Simulation summary

Within HSE06+D3, ordered GaTe0.5Se0.5 in #187 (P-6m2 ordering, 0% unlike pairs) is found to have a V/N of 27.9 A^3/atom.

Nb4GaTe8 in F-43m was studied in PBEsol, where its formation energy equals -0.44 eV atom⁻¹.

Within B3LYP, Ga6PAs2Sb3 in #1 is found to have a computed minimum direct band gap of 0.606 eV.

Pt2PdNi4 in R3m (no spin) was studied in HSE06, where its V/N equals 12.7 A^3/atom.